Q: What does learned potential, on a structure that it relaxed and DFT didn't give for the (023) surface of intermetallic Y$_3$Mg$_2$Cu$_3$ (Cmcm, orthorhombic) (slab: large)?
A: The machine-learning force field (MLFF) adsorption energy ΔE$_{ads}$ of Cl at a geometry relaxed only with the MLFF is -3.33 eV, the OH adsorption energy from a machine learning potential (structure relaxed with that potential, not DFT) is -2.80 eV and the MLIP adsorption energy of Cl relative to that of OH (MLIP-relaxed structure, no DFT relaxation) is -0.533 eV.